PBEsol run on alpha-trisilicon tetranitride, sulfur replacing nitrogen (S(N)) (site 3 of 4), 1 in 16 finished: net spin moment of the cell = 1 μB, largest spin moment on one atom = 0.541 μB
PBE run on filled skutterudite LaFe4Sb12, silicon replacing antimony (Si(Sb)), 8.33% Si finished: net spin moment of the cell = 1.868 μB, largest spin moment on one atom = 0.675 μB
rev-vdW-DF2 run on boron nitride (BN) in P-6m2, neutral boron vacancy defect (Vac(B)) (site 1 of 2), 48-atom cell finished: net spin moment of the cell = 3 μB, largest spin moment on one atom = 0.553 μB
rev-vdW-DF2 run on Mo2STe3 in P3m1, neutral S vacancy, 24-atom cell (remark: doubtful) finished: net spin moment of the cell = 0.125 μB, largest spin moment on one atom = 0.039 μB
PBE run on NaCuO in I4/mmm, neutral copper self-interstitial (Cu(i)), 36-atom cell (remark: doubtful: the moment doesn't fit the electron count, so bands are partly filled on this k-mesh) finished: net spin moment of the cell = 0.895 μB, largest spin moment on one atom = 0.135 μB
r2SCAN run on Hf3Ti3N4O6 in Cm, neutral hafnium vacancy defect (Vac(Hf)) (site 1 of 3), 48-atom cell finished: net spin moment of the cell = 4 μB, largest spin moment on one atom = 1.158 μB
vdW-DF run on AlSb in F-43m, neutral Sb vacancy, 32-atom cell (remark: doubtful) finished: net spin moment of the cell = 0.500 μB, largest spin moment on one atom = 0.075 μB
LAK run on In2AlPAs2 in P3m1, lead replacing indium (Pb(In)) (next to 1 As and 3 P), 1 in 8 (remark: doubtful: the moment doesn't fit the electron count, so bands are partly filled on this k-mesh) finished: net spin moment of the cell = 0.778 μB, largest spin moment on one atom = 0.113 μB
r2SCAN run on 2H-aluminium nitride, carbon replacing nitrogen (C(N)), 4.17% C finished: net spin moment of the cell = 0.998 μB, largest spin moment on one atom = 0.315 μB
PBE run on 2H-tungsten(IV) selenide, neutral hydrogen interstitial (H(i)), under +0.8% of biaxial strain in the (0001) plane, 24-atom cell (remark: doubtful) finished: net spin moment of the cell = 0.000 μB, largest spin moment on one atom = 0.000 μB
LDA run on Ge2SSe, In substituting for Ge (next to 2 S and 1 Se) in a sheet, 1 in 16 (remark: doubtful) finished: net spin moment of the cell = 0.193 μB, largest spin moment on one atom = 0.029 μB
r2SCAN+D3(BJ) run on sodium iodide (NaI) in Fm-3m, neutral fluorine interstitial (F(i)), 32-atom cell (remark: doubtful) finished: net spin moment of the cell = 0.001 μB, largest spin moment on one atom = 0.000 μB
r2SCAN run on ZnN4H8Br2 in C2/m, silicon replacing nitrogen (Si(N)), 1 in 8 finished: net spin moment of the cell = 1 μB, largest spin moment on one atom = 0.228 μB
HSE06 run on B1 lead monotelluride, neutral lead vacancy defect (Vac(Pb)), 32-atom cell finished: net spin moment of the cell = 2 μB, largest spin moment on one atom = 0.076 μB
PBE+D3 run on CsRbSnI6 in F-43m, Te substituting for I, 16.7% Te (remark: doubtful: the moment doesn't fit the electron count, so bands are partly filled on this k-mesh) finished: net spin moment of the cell = 0.842 μB, largest spin moment on one atom = 0.681 μB
PBEsol run on paraelectric caesium dihydrogen phosphate, neutral cesium vacancy defect (Vac(Cs)), 32-atom cell finished: net spin moment of the cell = 1 μB
PBEsol run on cubic RbCdF3 in Pm-3m, neutral F vacancy, 40-atom cell (remark: doubtful) finished: net spin moment of the cell = 0.000 μB, largest spin moment on one atom = 0.000 μB
TPSS run on Mg4TeSe3 in P-43m, Cl substituting for Se, 1 in 12 (remark: doubtful: the moment doesn't fit the electron count, so bands are partly filled on this k-mesh) finished: net spin moment of the cell = 0.750 μB, largest spin moment on one atom = 0.015 μB
r2SCAN run on Cd5S3Se2 in Cm, neutral cadmium vacancy defect (Vac(Cd)) (site 1 of 5), 30-atom cell (remark: doubtful: the moment doesn't fit the electron count, so bands are partly filled on this k-mesh) finished: net spin moment of the cell = 1.46 μB, largest spin moment on one atom = 0.199 μB
PBE run on SnSiO4 in Cmmm, nitrogen replacing oxygen (N(O)) (4-fold site), under +3% of biaxial strain in the (010) plane ({110} on the underlying tetragonal axes), 3.12% N finished: net spin moment of the cell = 1 μB, largest spin moment on one atom = 0.583 μB
vdW-DF-cx run on In2Al2P3As in R3m, neutral In vacancy (next to 4 P), 32-atom cell (remark: doubtful) finished: net spin moment of the cell = 0.909 μB
LDA run on Mg2PCl in P-6m2, S substituting for Cl, 1 in 8 (remark: doubtful) finished: net spin moment of the cell = 0.141 μB, largest spin moment on one atom = 0.017 μB
PBEsol run on WSeTe, neutral tungsten antisite on the selenium site (W(Se)) in a sheet, 36-atom cell (remark: doubtful: the moment doesn't fit the electron count, so bands are partly filled on this k-mesh) finished: net spin moment of the cell = 0.999 μB, largest spin moment on one atom = 0.261 μB
PBE run on CdNiTiTe4, neutral Cd-on-Te antisite (next to 3 Ni and 3 Ti) in a sheet, 28-atom cell (remark: doubtful) finished: net spin moment of the cell = 0.457 μB, largest spin moment on one atom = 0.279 μB
PBEsol+D3 run on InGa3Se4, zinc replacing indium (Zn(In)) in a sheet, 1 in 4 (remark: doubtful: a missing or small moment may come from starting with too little spin, or none) finished: net spin moment of the cell = 0.000 μB, largest spin moment on one atom = 0.000 μB
PBEsol run on chromium(III) oxide chloride (CrOCl), tin replacing chromium (Sn(Cr)) in a sheet, 1 in 8 finished: net spin moment of the cell = 20 μB, largest spin moment on one atom = 2.341 μB
PBEsol run on LuNbO4 in P2/c, neutral Nb vacancy, 24-atom cell finished: net spin moment of the cell = 5.001 μB, largest spin moment on one atom = 0.847 μB
PBE run on Ag3AsS3 in R3c, Si substituting for As, 25% Si finished: net spin moment of the cell = 0.999 μB, largest spin moment on one atom = 0.215 μB
r2SCAN run on α-Sr3P2O8 in R-3m, neutral P vacancy, 52-atom cell finished: net spin moment of the cell = 0.999 μB, largest spin moment on one atom = 0.240 μB
TPSS run on Hf3ZrO8 in P2/m, neutral hafnium vacancy defect (Vac(Hf)) (site 1 of 2), 24-atom cell finished: net spin moment of the cell = 3.99 μB, largest spin moment on one atom = 0.585 μB
r2SCAN run on LiPt6Cd in P4/mmm, nickel replacing cadmium (Ni(Cd)), 1 in 4 (remark: doubtful) finished: net spin moment of the cell = 1.166 μB, largest spin moment on one atom = 0.970 μB
PBEsol run on Si3Ge7 in R3m, neutral silicon self-interstitial (Si(i)), 40-atom cell (remark: doubtful) finished: net spin moment of the cell = 0.193 μB, largest spin moment on one atom = 0.030 μB